Computed values

## SnKTe2 (I4/mcm)
SevenNet-l3i5 (machine-learned potential) results
lowest optical phonon frequency at Γ (imaginary shown as negative): -52.14 cm^-1

## InAg2Rh3 (P4/mmm)
PBEsol results
lowest optical phonon frequency at Γ (imaginary shown as negative): 102.9 cm^-1

## MnPt4Pd3 (I4/mmm)
MACE-MPA-0 (machine-learned potential) results
lowest optical phonon frequency at Γ (imaginary shown as negative): 70.03 cm^-1

## NbOBr2I (C2)
MACE-MPA-0+D3(BJ) (machine-learned potential) results
lowest optical phonon frequency at Γ (imaginary shown as negative): 37.24 cm^-1

## PbCo4Sc5 (P4/mmm)
r2SCAN results
remark: doubtful
lowest optical phonon frequency at Γ (imaginary shown as negative): 44.49 cm^-1

## In2SbSe (R-3m)
PET-OMat-S (machine-learned potential) results
lowest optical phonon frequency at Γ (imaginary shown as negative): 60.05 cm^-1

## Hf7Ru (I4/mmm)
MACE-MPA-0 (machine-learned potential) results
remark: doubtful: it relaxed to a cell whose proportions differ from the given one's by over 8%
lowest optical phonon frequency at Γ (imaginary shown as negative): 23.48 cm^-1

## Sc2SbS (Pmmn)
PBEsol results
lowest optical phonon frequency at Γ (imaginary shown as negative): 83.61 cm^-1

## Zn2HgBa (R3m)
PET-MAD-S 1.6 (machine-learned potential) results
lowest optical phonon frequency at Γ (imaginary shown as negative): 61.45 cm^-1

## Ni3PdTi2HfSb4 (Pm)
MACE-MPA-0 (machine-learned potential) results
lowest optical phonon frequency at Γ (imaginary shown as negative): 62.16 cm^-1

## Ca2Ir4LiSi3 (P-4m2)
SevenNet-l3i5 (machine-learned potential) results
lowest optical phonon frequency at Γ (imaginary shown as negative): 57.35 cm^-1

## BaCaP (P4/nmm)
r2SCAN results
lowest optical phonon frequency at Γ (imaginary shown as negative): 58.98 cm^-1

## AuSrSeF (P4/nmm)
r2SCAN results
lowest optical phonon frequency at Γ (imaginary shown as negative): -80.76 cm^-1

## Ca3V2O6 (R-3c)
MACE-MPA-0 (machine-learned potential) results
lowest optical phonon frequency at Γ (imaginary shown as negative): -124.6 cm^-1

## nickel hexachlorostannate (NiSnCl6) (R-3)
SevenNet-0 (machine-learned potential) results
lowest optical phonon frequency at Γ (imaginary shown as negative): 90.05 cm^-1

## In2La2Ge (Cmcm)
MACE-MPA-0 (machine-learned potential) results
lowest optical phonon frequency at Γ (imaginary shown as negative): -35.25 cm^-1

## Sc2PSe (Pmmn)
HSE06 results
lowest optical phonon frequency at Γ (imaginary shown as negative): 102.8 cm^-1

## NbCrBa2O6 (Fm-3m)
WC results
remark: not the ground state
lowest optical phonon frequency at Γ (imaginary shown as negative): 130.6 cm^-1

## CoCrTa2 (P4/mmm)
PET-OMat-S (machine-learned potential) results
lowest optical phonon frequency at Γ (imaginary shown as negative): 88.31 cm^-1

## ordered CoNiSn0.5Ge0.5 (Pmc2_1)
PET-OMat-S (machine-learned potential) results
lowest optical phonon frequency at Γ (imaginary shown as negative): 70.67 cm^-1

## Pt2SbN3 (P21)
PET-MAD-S 1.6 (machine-learned potential) results
remark: doubtful: it relaxed to a cell whose proportions differ from the given one's by over 8%
lowest optical phonon frequency at Γ (imaginary shown as negative): 46.17 cm^-1

## GaAlZnSe2Te2 (C2)
PBEsol results
lowest optical phonon frequency at Γ (imaginary shown as negative): 63.97 cm^-1
mean clamped-ion dielectric constant: 8.638
long-wavelength index of refraction (isotropic average): 2.939

## BaSi2 (P4332), -0.75% biaxial strain in the (001) plane
SevenNet-0 (machine-learned potential) results
lowest optical phonon frequency at Γ (imaginary shown as negative): 32.32 cm^-1

## YBO2Se (Cmc21)
SG4 results
lowest optical phonon frequency at Γ (imaginary shown as negative): 75.26 cm^-1
mean clamped-ion dielectric constant: 4.344
long-wavelength index of refraction (isotropic average): 2.084

## WAlTa2N2 (P2_1/m)
SevenNet-0 (machine-learned potential) results
lowest optical phonon frequency at Γ (imaginary shown as negative): 70.97 cm^-1

## Ge6SnSSe6 (R3m)
MACE-MPA-0 (machine-learned potential) results
lowest optical phonon frequency at Γ (imaginary shown as negative): 23.78 cm^-1

## Al2LuScO6 (P-3m1)
PBEsol results
lowest optical phonon frequency at Γ (imaginary shown as negative): 102.4 cm^-1
mean clamped-ion dielectric constant: 4.024
long-wavelength index of refraction (isotropic average): 2.006
optical birefringence (extraordinary minus ordinary): -0.069

## Ba4Mg3Al (P4/mmm)
PET-OMAD-S (machine-learned potential) results
lowest optical phonon frequency at Γ (imaginary shown as negative): 37.24 cm^-1

## VNbFe4 (F-43m)
PBEsol results
remark: doubtful
lowest optical phonon frequency at Γ (imaginary shown as negative): 106.7 cm^-1

## GaAu4Mg3 (P4/mmm)
HSE06 results
lowest optical phonon frequency at Γ (imaginary shown as negative): 20.63 cm^-1

## AuLaO3 (Pm-3m)
PBEsol results
lowest optical phonon frequency at Γ (imaginary shown as negative): -140.5 cm^-1

## C16H8N2 (P-1), at 1 GPa
rVV10 results
lowest optical phonon frequency at Γ (imaginary shown as negative): 65.26 cm^-1